Simulation summary

| Crystal | Symmetry | Functional | Remark | ΔHf [eV per atom] |
|---|---|---|---|---|
| Zn3PdAg intermetallic | C2/c | r²SCAN | - | -0.24 |
| Co4GaSn3 | Pmmm | GGA-PBEsol | - | 0.01 |
| Si3GeSn2 | P3m1 | GGA-PBEsol | - | 0.12 |
| Hf2PbSiO8 | Cmm2 | HSE | - | -2.64 |
| Ca2VO4 | I4/mmm | DFT-LDA | doubtful: it includes the strain energy of another functional's geometry | -3.18 |
| Zr5Zn intermetallic | P-62m | GGA-PBEsol | - | -0.03 |
| Ba4SiGeS4Se4 | Pm | GGA-PBEsol | - | -1.54 |
| potassium sodium copper arsenide K3NaCu2As2 | Pm | r²SCAN | - | -0.44 |